Calculated properties

formula & space group & system & method & remark & result \\
\hline
zinc-blende ZnSe & F-43m & Li on Zn's site, charge -1, Td symmetry, atom: the defect's Li, with 4 Se as neighbours & r²SCAN & - & largest wavenumber from the one-atom partial Hessian (rest of the lattice frozen) 375 cm^-1; single-atom vibrational frequency along the axis of intermediate stiffness with all other atoms frozen 370 cm^-1; single-atom vibrational frequency in the softest direction with all other atoms frozen 369 cm^-1 \\
alpha-Al₂O₃ & - & P substituting for Al, charge -4, C1 symmetry, atom: the defect's P, with 2 O and 2 Al as neighbours & r²SCAN & - & largest wavenumber from the one-atom partial Hessian (rest of the lattice frozen) 481 cm^-1; single-atom vibrational frequency along the axis of intermediate stiffness with all other atoms frozen 441 cm^-1; single-atom vibrational frequency in the softest direction with all other atoms frozen 377 cm^-1 \\
zinc-blende InP & F-43m & Be on In's site next to P on In's site, charge 0, Cs symmetry, atom: the defect's P, with 4 P as neighbours & r²SCAN & further local modes may be missing & largest wavenumber from the one-atom partial Hessian (rest of the lattice frozen) 295 cm^-1; single-atom vibrational frequency along the axis of intermediate stiffness with all other atoms frozen 285 cm^-1; single-atom vibrational frequency in the softest direction with all other atoms frozen 235 cm^-1 \\
4H-SiC & P63mc & S on C's site next to a vacancy of C, 4H polytype, charge +1, Cs symmetry, atom: the defect's S, with 4 Si as neighbours & r²SCAN & - & largest wavenumber from the one-atom partial Hessian (rest of the lattice frozen) 421 cm^-1; single-atom vibrational frequency along the axis of intermediate stiffness with all other atoms frozen 414 cm^-1; single-atom vibrational frequency in the softest direction with all other atoms frozen 342 cm^-1 \\
ferroelectric orthorhombic HfO₂ & - & Sr substituting for Hf paired with N substituting for O, charge -1, at a 3-fold site of O, C1 symmetry, atom: the defect's N, with 1 O, 3 Hf and 1 Sr as neighbours & RPBE at r2SCAN's lattice & - & largest wavenumber from the one-atom partial Hessian (rest of the lattice frozen) 697 cm^-1 \\
HfZrO₄ & No. 7 & N substituting for O paired with Ga substituting for Hf, polar orthorhombic phase, Hf and Zr in alternate (001) planes, charge +1, at a 3-fold site of O, C1 symmetry, atom: the defect's N, with 1 O, 1 Ga and 1 Zr as neighbours & r²SCAN & - & largest wavenumber from the one-atom partial Hessian (rest of the lattice frozen) 745 cm^-1; single-atom vibrational frequency along the axis of intermediate stiffness with all other atoms frozen 619 cm^-1; single-atom vibrational frequency in the softest direction with all other atoms frozen 360 cm^-1 \\
cubic diamond (C) & - & O at a substitutional site paired with O at a substitutional site, charge -2, C2h symmetry, atom: the other of the defect's two O, with 2 C as neighbours & PBEsol at r2SCAN's lattice & - & largest wavenumber from the one-atom partial Hessian (rest of the lattice frozen) 959 cm^-1 \\
bixbyite In2O3 & Ia-3 & Si on In's site next to interstitial O, charge -1, C1 symmetry, atom: the defect's O, with 1 Si, 3 In and 6 O as neighbours & r²SCAN & further local modes may be missing & largest wavenumber from the one-atom partial Hessian (rest of the lattice frozen) 843 cm^-1; single-atom vibrational frequency along the axis of intermediate stiffness with all other atoms frozen 497 cm^-1; single-atom vibrational frequency in the softest direction with all other atoms frozen 373 cm^-1 \\